Computed values

r2SCAN on r2SCAN+rVV10 geometries gives a surface Mo atom (bonded to 10 Mo, and to Cl of the adsorbate; level with the adsorbate-free surface's top heavy atom; one of 2 alike) beside reacted MoO2Cl2 (split into ClMo (on Mo), 2 × O (on Mo) and Cl (on Mo)) on uncovered (110) face of molybdenum (at a coverage of 0.89/nm²) (remark: other products may be lower) a ground-state QTAIM charge of Mo of 0.10 e, a final-state Bader charge of Mo, including the core-hole charge of -0.33 e and a range (max − min) of Mo 3d5/2 shifts over like atoms in the initial-state approximation of 0.07 eV.